Simulation summary

1. (010) FeCoB<sub>2</sub> surface (Pmc2<sub>1</sub>, #26), slab thickness = 11.8 Å: LDA work function φ 4.97 eV